Computed values

Task: estimate the HISS result for orthorhombic KY₂MnO₅ [No. 71].
Answer: volume 13.3 Å³/atom

Q: What does DFT (PBEsol) give for Ca2LaAu2 [P4/mbm] (remark: doubtful)?
A: The density of states within about 0.2 eV of the Fermi level is 0.710 states/eV per atom.